Calculated properties

PBEsol+D3(BJ) run on AgCuS₂ (#14), (010) face, 4.7 Å thick film finished: work function φ = 6.02 eV
PBEsol run on indium, (001)-cut slab, thickness ≈ 7 Å, Sb substituted for the outermost In finished: work function φ = 4.63 eV
PBEsol run on RhCo2 (P-3m1), (10-10) surface, 9.0 Å film finished: work function φ = 4.43 eV
PBE run on titanium monoselenide (#62), (010) face, 5.1 Å thick film finished: work function φ = 3.88 eV
r2SCAN+rVV10 run on YIn3, (111) film, about 10 Å thick, with Mg for the outermost In finished: work function φ = 3.66 eV
r2SCAN run on MoFe2B4 (Immm), (001) surface, 12.5 Å film (remark: doubtful) finished: work function φ = 4.37 eV
PBE run on ordered W₀.₇₅Mo₀.₂₅Si₂ (#65), (010) face, 3.9 Å thick film finished: work function φ = 4.50 eV
PBEsol run on lanthanum monoxide (#225), (110) face, 7.2 Å thick film finished: work function φ = 2.56 eV
LDA run on 2H-NbS2 (P63/mmc), sheet, 3 layers finished: work function φ = 6.33 eV
PBE run on ordered Hf₀.₅Ti₀.₅N (#123), (110) face, 4.4 Å thick film finished: work function φ = 2.63 eV
PBEsol run on ε-manganese metal, (0001) face, 12.0 Å thick film (remark: doubtful) finished: work function φ = 5.07 eV; vs experiment: Mn (I-43m): work function = 4.1 eV (photoelectric)
rev-vdW-DF2 run on Sn₂CuO₃ (#129), 2D slab, 2-layer stack finished: work function φ = 4.43 eV
PBEsol run on WSnTe4 (Imma), (110) surface, 8.4 Å film finished: work function φ = 4.91 eV
PBE run on fluorite-type PtAl2 (Fm-3m), (311) surface, 10.7 Å film finished: work function φ = 4.36 eV
PBE run on TiNbRu₄Al₂ (#166), (10-10) face, 6.2 Å thick film finished: work function φ = 4.23 eV
r2SCAN run on SrRu₂As₂ (#139), (100) face, 8.3 Å thick film finished: work function φ = 3.99 eV